Calculated properties

Compound & Symmetry & Case & Functional & Remark & Result & measured \\
\hline
Zr2ZnGa3 & R-3m & - & LDA & - & D(E) averaged from about 0.2 eV below to about 0.2 eV above EF 0.527 states/eV per atom & - \\
Ru-Pt compound RuPt & P4/mmm, #123 & constrained to the FePt lattice & HSE06 & - & D(E) averaged from about 0.2 eV below to about 0.2 eV above EF 1.013 states/eV per atom; average electron speed at the Fermi level 6.055 10⁵ m/s & - \\
Mo-Pt-Rh compound Mo2PtRh & Pmm2, #25 & - & r²SCAN & - & D(E) averaged from about 0.2 eV below to about 0.2 eV above EF 0.545 states/eV per atom; average electron speed at the Fermi level 5.613 10⁵ m/s; free-carrier plasma energy averaged over all directions 6.056 eV; (ρλ)_avg over directions 8.524 10⁻¹⁶ Ω m² & - \\
Ba2CaLaSb2 (barium calcium lanthanum antimonide) & P-4m2, #115 & - & WC & doubtful: the average over energy may be far from the value at the Fermi level itself, and can even change the other way & D(E) averaged from about 0.2 eV below to about 0.2 eV above EF 1.630 states/eV per atom & - \\
ZrPt2Ge3 (zirconium platinum germanide) & Pm, #6 & - & PBEsol & - & D(E) averaged from about 0.2 eV below to about 0.2 eV above EF 0.541 states/eV per atom; Hill shear modulus 20.63 GPa; E_VRH 58.30 GPa; free-carrier plasma energy averaged over all directions 3.205 eV; (ρλ)_avg over directions 19.68 10⁻¹⁶ Ω m²; ν_VRH 0.413 & - \\
Ca-Pd-Cu compound CaPdCu4 & F-43m, #216 & - & LDA & - & D(E) averaged from about 0.2 eV below to about 0.2 eV above EF 0.251 states/eV per atom & - \\
HfNb3P4 (hafnium niobium phosphide) & Pm-3m, #221 & - & PBEsol & doubtful & D(E) averaged from about 0.2 eV below to about 0.2 eV above EF 0.751 states/eV per atom & - \\
Ta-Nb-Co compound TaNbCo6 & Fm-3m, #225 & - & PBEsol & - & D(E) averaged from about 0.2 eV below to about 0.2 eV above EF 0.979 states/eV per atom; Hill shear modulus 151.3 GPa; E_VRH 382.1 GPa; elastic modulus C11 414.9 GPa; elastic modulus C12 194.8 GPa; elastic modulus C44 187.3 GPa & - \\
WGe2 (tungsten germanide) & I4/mmm, #139 & uniaxial strain ε = -0.75% along [100] & PBEsol & - & D(E) averaged from about 0.2 eV below to about 0.2 eV above EF 0.289 states/eV per atom; average electron speed at the Fermi level 4.641 10⁵ m/s; strain energy Es 0.769 meV atom⁻¹; uniaxial tensile stress (negative in compression) -2.170 GPa & - \\
AuSn2 & Pnnm & +3% biaxial strain in the (010) plane & TPSS & - & D(E) averaged from about 0.2 eV below to about 0.2 eV above EF 0.463 states/eV per atom & - \\
Zr2InN & P63/mmc & -1% biaxial strain in the (11-20) plane & r²SCAN & - & D(E) averaged from about 0.2 eV below to about 0.2 eV above EF 0.399 states/eV per atom; strain energy Es 3.143 meV atom⁻¹; half-trace of the in-plane stress tensor (compression negative) -2.915 GPa & - \\
Hf3VC4 & Pm-3m & - & LDA & - & D(E) averaged from about 0.2 eV below to about 0.2 eV above EF 0.315 states/eV per atom & - \\
Hf2GaC (hafnium gallium carbide) & R-3m, #166 & - & PBEsol & - & D(E) averaged from about 0.2 eV below to about 0.2 eV above EF 0.273 states/eV per atom; average electron speed at the Fermi level 6.103 10⁵ m/s; Hill shear modulus 97.42 GPa; E_VRH 239.5 GPa; elastic modulus C11 315.1 GPa; elastic modulus C12 69.98 GPa & - \\
wurtzite MnTe & P63mc & - & LDA & not the ground state & D(E) averaged from about 0.2 eV below to about 0.2 eV above EF 0.524 states/eV per atom; average electron speed at the Fermi level 1.382 10⁵ m/s; DOS spin polarization near EF -71.57 %; largest on-site spin moment 4.768 Bohr magnetons & MnTe (NiAs type, P63/mmc): ordered moment 5 μB (for Mn) \\
AgCuPS4 & I-4, #82 & -1.5% equibiaxial strain in (001) & r2SCAN+rVV10 & - & D(E) averaged from about 0.2 eV below to about 0.2 eV above EF 0.694 states/eV per atom; strain energy Es 1.049 meV atom⁻¹; half-trace of the in-plane stress tensor (compression negative) -0.489 GPa & - \\
InB3P3Sb & R3m, #160 & - & SOGGA & - & D(E) averaged from about 0.2 eV below to about 0.2 eV above EF 0.198 states/eV per atom & - \\